Simulation summary

| Formula | Space group | Case | Theory | Remark | Defect formation energy [eV] |
|---|---|---|---|---|---|
| monoclinic Li3CoN2 | C2/c | neutral lithium vacancy defect (next to 1 Co, 5 Li and 4 N), 24-atom supercell, referenced to the pure elements | PBE | - | 0.73 |
| WMo2S6 | - | neutral Mo-on-W antisite in a sheet, 36-atom cell, from the pure elements | rev-vdW-DF2 | doubtful: it includes the strain energy of another functional's geometry | -0.07 |
| monoclinic Mg2AlIn | P2/m | neutral aluminum interstitial, 32-atom supercell, referenced to the pure elements | LDA | doubtful: it includes the strain energy of another functional's geometry | 0.82 |
| tetragonal Ba2TiNbO6 | P4/mmm | neutral barium interstitial, 30-atom supercell, referenced to the pure elements | PBEsol | doubtful | 11.69 |
| rhombohedral Y2GaInN4 | R-3m | neutral indium vacancy defect, 32-atom supercell, referenced to the pure elements | r2SCAN+D3(BJ) | doubtful: it includes the strain energy of another functional's geometry | 6.25 |
| trigonal Mo2S2TeSe | P3m1 | neutral sulfur vacancy defect (site 4 of 4), 36-atom supercell, referenced to the pure elements | LDA | doubtful: it includes the strain energy of another functional's geometry | 3.80 |
| trigonal Sn3STe2 | P-3m1 | neutral tin vacancy defect (next to 3 S and 3 Te), 24-atom supercell, referenced to the pure elements | PBE | doubtful | 0.51 |
| WMoS3Se | P3m1 | neutral Mo-on-W antisite, 24-atom cell, from the pure elements | PET-OMAD-S+D3(BJ) (machine-learned potential) | - | -0.23 |